First-principles data

1. Ni7Sn3 (space group C2/m): r2SCAN ⟨V_Bader⟩(Ni) 12.1 Å^3, ⟨V_Bader⟩(Sn) 15.6 Å^3
2. beta-CaP2O6: r2SCAN ⟨V_Bader⟩(Ca) 12.4 Å^3, ⟨V_Bader⟩(P) 2.8 Å^3, ⟨V_Bader⟩(O) 16.0 Å^3
3. C16H13BF2O3 (space group P-1): r2SCAN+rVV10 ⟨V_Bader⟩(C) 10.2 Å^3, ⟨V_Bader⟩(H) 6.2 Å^3, ⟨V_Bader⟩(B) 1.1 Å^3, ⟨V_Bader⟩(O) 14.6 Å^3, ⟨V_Bader⟩(F) 15.8 Å^3
4. CsErTa6Cl18 (space group P-31c): r2SCAN+rVV10 ⟨V_Bader⟩(Cs) 39.9 Å^3, ⟨V_Bader⟩(Er) 14.5 Å^3, ⟨V_Bader⟩(Ta) 13.7 Å^3, ⟨V_Bader⟩(Cl) 26.8 Å^3
5. C2H5N3NaO4PS (space group P-1): r2SCAN+rVV10 ⟨V_Bader⟩(Na) 9.7 Å^3, ⟨V_Bader⟩(C) 4.0 Å^3, ⟨V_Bader⟩(P) 4.8 Å^3, ⟨V_Bader⟩(O) 18.3 Å^3, ⟨V_Bader⟩(N) 14.6 Å^3, ⟨V_Bader⟩(H) 2.1 Å^3
6. AgZn4Ga (space group C2/c): r2SCAN ⟨V_Bader⟩(Ag) 18.5 Å^3, ⟨V_Bader⟩(Zn) 15.0 Å^3, ⟨V_Bader⟩(Ga) 16.7 Å^3
7. EuRhSi3 (space group I4mm): r2SCAN ⟨V_Bader⟩(Eu) 17.8 Å^3, ⟨V_Bader⟩(Rh) 21.3 Å^3, ⟨V_Bader⟩(Si) 16.0 Å^3
8. BaCuInP2 (space group C2/m): r2SCAN ⟨V_Bader⟩(Ba) 29.1 Å^3, ⟨V_Bader⟩(Cu) 14.2 Å^3, ⟨V_Bader⟩(In) 20.6 Å^3, ⟨V_Bader⟩(P) 29.1 Å^3
9. NaGaSeS (space group I2_12_12_1): r2SCAN+rVV10 ⟨V_Bader⟩(Na) 10.2 Å^3, ⟨V_Bader⟩(Ga) 13.4 Å^3, ⟨V_Bader⟩(Se) 38.3 Å^3, ⟨V_Bader⟩(S) 33.8 Å^3
10. Ce5YN6 (space group C2/m): r2SCAN ⟨V_Bader⟩(Ce) 18.0 Å^3, ⟨V_Bader⟩(Y) 13.7 Å^3, ⟨V_Bader⟩(N) 14.9 Å^3
11. PdBiAs2 (space group C2/m): r2SCAN ⟨V_Bader⟩(Pd) 19.9 Å^3, ⟨V_Bader⟩(Bi) 24.9 Å^3, ⟨V_Bader⟩(As) 22.0 Å^3
12. MnAmI6 (space group C2/m): r2SCAN+U+rVV10 ⟨V_Bader⟩(Mn) 13.2 Å^3, ⟨V_Bader⟩(Am) 21.4 Å^3, ⟨V_Bader⟩(I) 47.2 Å^3
13. CaHfSb2 (space group R-3m): r2SCAN+rVV10 ⟨V_Bader⟩(Ca) 14.6 Å^3, ⟨V_Bader⟩(Hf) 16.2 Å^3, ⟨V_Bader⟩(Sb) 39.8 Å^3
14. Ca4Ru6O19 (space group I23): r2SCAN ⟨V_Bader⟩(Ca) 13.2 Å^3, ⟨V_Bader⟩(Ru) 9.7 Å^3, ⟨V_Bader⟩(O) 13.7 Å^3
15. Ti2V (space group Cmmm): r2SCAN ⟨V_Bader⟩(Ti) 15.1 Å^3, ⟨V_Bader⟩(V) 19.6 Å^3
16. Zr2TiNiPd3As4 (space group Pm): r2SCAN ⟨V_Bader⟩(Zr) 13.8 Å^3, ⟨V_Bader⟩(Ti) 11.1 Å^3, ⟨V_Bader⟩(Ni) 13.5 Å^3, ⟨V_Bader⟩(Pd) 18.4 Å^3, ⟨V_Bader⟩(As) 20.9 Å^3